When SiO2 (amorphous, fused silica) is measured, the band gap is 8.9 eV. Calculations on orthorhombic tridymite (SiO₂) (C222₁, no. 20) with PBEsol+D3 yield a calculated band gap of 5.71 eV. With hybrid DFT (HSE06), we obtain for orthorhombic SrLaVO₄ (Fmm2, no. 42) (remark: doubtful: the cells may be in different spin or electronic states, so their differences needn't come from the stated change) a calculated band gap of 0.86 eV. With HSE03, we obtain for orthorhombic Pt₅Zn₃ (Pbam, no. 55) (on the lattice of Pt5Al3) a calculated band gap of 0.00 eV. Calculations on C12H10Cl2HgN2O4 (P-1) with r2SCAN+D3(BJ) yield a calculated band gap of 2.48 eV. With DFT (r2SCAN), we obtain for orthorhombic In₂BSbAs₂ (Imm2, no. 44) a calculated band gap of 0.00 eV. Calculations on 1T-VS₂ (-0.5% biaxial strain in the (10-10) plane) with rev-vdW-DF2 yield a calculated band gap of 0.00 eV. With hybrid DFT (HSE06), we obtain for trigonal Hg₂Be₄SeTe₅ (P3m1, no. 156) a calculated band gap of 0.78 eV. With HSE06+D3, we obtain for rhombohedral CB₄Cl₆O (R3m, no. 160) (+1.5% shear strain between [11-20] and [0001]) a calculated band gap of 5.40 eV. Calculations on trigonal HfTi₂Te₆ (P3̄1m, no. 162) (-1.2% biaxial strain in the (0001) plane) with HSE06+D3(BJ) yield a calculated band gap of 0.00 eV. Calculations on C5H13Cl3N2Zn (P21) (at 2 GPa) with rVV10 yield a calculated band gap of 4.97 eV. Calculations on tetragonal RuCo₃ (P4/mmm, no. 123) (on the lattice of FeCo3) with DFT (r2SCAN) yield a calculated band gap of 0.00 eV. With HSE12s+SOC, we obtain for rhombohedral SbS₂H (R3m, no. 160) a calculated band gap of 0.00 eV. With DFT (LDA), we obtain for tetragonal Zn₄Cu₃ (I4/mmm, no. 139) (+3% uniaxial strain along [110]) a calculated band gap of 0.00 eV. With rSCAN, we obtain for tetragonal Cs₂N₃I (P4/mbm, no. 127) a calculated band gap of 4.62 eV. With r2SCANh, we obtain for monoclinic RhSnTe (P2₁/c, no. 14) (-3% biaxial strain in the (010) plane) a calculated band gap of 0.54 eV. With hybrid DFT (HSE06), we obtain for orthorhombic CoNi₅Si₆ (Pmm2, no. 25) a calculated band gap of 0.00 eV.